Computed values

Task: estimate the DFT-HSE06 result for the Pd6Pt2Nb(100) surface [C2/m] (11.1 Å film).
Answer: near-Fermi-level density of states (DOS, window half-width ≈ 0.2 eV) 0.527 states/eV per atom

Q: What does DFT-r2SCAN give for Ga substituting for Al (site 6 of 7) in Ti4ZnAl11 [P4mm] (2.27% Ga)?
A: The a-axis lattice constant is 3.881 angstrom, the c-axis length is 16.44 angstrom, the avg. dopant–NN distance (12 neighbors) is 2.766 angstrom and the ΔV_atom/V_atom is -0.078 %.

Task: estimate the rVV10 result for ZrCuI6 [C2] (remark: doubtful: the moment doesn't fit the electron count, so bands are partly filled on this k-mesh).
Answer: near-Fermi-level density of states (DOS, window half-width ≈ 0.4 eV) 0.671 states/eV per atom, spin polarization near the Fermi level -8.44 % and largest atomic spin magnetic moment 0.231 μB

Task: estimate the HLE17 result for the Cu2Hf(10-11) surface [P6/mmm] (20.1 Å film).
Answer: near-Fermi-level density of states (DOS, window half-width ≈ 0.2 eV) 0.626 states/eV per atom